First-principles data

Calculations on ZrTe [P6<sub>3</sub>mc] with MS2 (remark: doubtful: it includes the strain energy of another functional's geometry) yield a relative energy vs. the I41md polymorph of 614.7 meV atom⁻¹.